DFT results

MnFeCo (space group P3m1, No. 156); MACE-MPA-0 (machine-learned potential) (remark: without LO-TO splitting); top optical phonon: 217 cm-1
HfTi7Si8 (space group Cm, No. 8), -2.4% strain along [010], no Poisson relaxation; PBE; density of states within about 0.4 eV of the Fermi level: 0.395 states/eV per atom